Simulation summary

YAlO3 (yttrium monoaluminate) (space group No. 148); HSE03; calculated band gap 6.27 eV
CsCdI2Br (space group Pmmm), +1.2% uniaxial strain along [010]; LDA; energy relative to the unstrained cell 0.812 meV/atom; uniaxial stress, positive in tension 0.586 GPa
BaCuSF (barium copper sulfide fluoride) (space group No. 129); PBEsol (remark: without LO-TO splitting); top optical phonon 298 cm⁻¹
NbS2 (niobium(IV) sulfide), nanosheet; PW91+SOC; density of states within about 0.2 eV of the Fermi level 0.596 states/eV per atom
rock-salt barium monosulfide (space group No. 225), -1% uniaxial strain parallel to [001]; PBEsol; lowest optical phonon at the zone centre (negative if imaginary) 142.8 cm⁻¹; mean electronic relative permittivity 5.024 [expt.: unstrained BaS (rock-salt, Fm-3m): electronic permittivity = 4.64]
GaBP2 (space group No. 115), -1% biaxial strain parallel to (001); PET-MAD-S 1.6 (machine-learned potential); volume 15.4 Å³ per atom
LaHg2 (space group No. 191), -1% biaxial strain parallel to (0001); PBE; strain normal to the (0001) plane 1.242 %
SrAuBi (space group P63/mmc), -1% biaxial strain in the (10-10) plane; PBE (remark: without LO-TO splitting); top optical phonon 121 cm⁻¹